First-principles data

* Na<sub>2</sub>AmO<sub>3</sub> in C2/c, no. 15: DFT-r2SCAN formation enthalpy -2.39 eV atom⁻¹